Computed values

crystal & method & remark & adsorbate Al–C bond length [Å] & adsorbate C–H bond length [Å] & maximum Al-Cl bond length within the adsorbate [Å] \\
\hline
Al(CH3)2Cl2 adsorbed on Al/Ru-terminated RuAl(110) & rev-vdW-DF2 & a bond is so stretched that an adsorbate may be little more than its pieces; some starts fell apart, so it may be short-lived & 1.95 & 1.20 & 2.74 \\